DFT results

Formula & Theory & Work of adhesion W_adh for rigid separation [J m⁻²] & Monolayer–substrate separation [Å] & Work function Φ of the contact [eV] & Sheet-induced vacuum level shift [eV] \\
\hline
1L-α-In2Se3 (octahedral In down)/PtTe & r2SCAN+rVV10 & 0.372 & 3.09 & 4.77 & -0.844 \\
monolayer WSSe (Se side down) on Sn(100) & r2SCAN+rVV10 & 0.391 & 3.46 & 4.21 & 0.824 \\